Computed values

α-cristobalite SiO₂(101) with a single-silanol density of 4.9 nm⁻², band of the wag of CH2 bonded to two C (mixed with the C-C stretch of CH bonded to two C and Ru; bend of CH bonded to two C and Ru; one mode per cell) at the reacting site before the step O-Ru(EtCp)* + N2H4 → O-Ru(NHNH2)* + EtCpH (earlier: Ru(EtCp)(dmpd) binds at O-H and loses dmpd as Hdmpd; dmpd = 2,4-dimethylpentadienyl), cell area 1.6 nm² by r²SCAN+rVV10 (remark: such values missed their lab check in r2SCAN+rVV10) → harmonic wavenumber 1326 cm-1
clean Ru(0001) surface, band of the in-plane vibration of H bonded to three Ru (mixed with the up-and-down vibration of H bonded to three Ru; the highest in wavenumber of 3 such; one mode per cell) at the reacting site after the step SiH2Cl* → SiH2* + Cl* (earlier: SiH2Cl2 dissociates at its bond to Cl), cell area 1.0 nm² by rev-vdW-DF2 (remark: such values missed their lab check in r2SCAN+rVV10; two H had left the Si atom beforehand, which the equation doesn't show; the product may have lower forms) → harmonic wavenumber 895 cm-1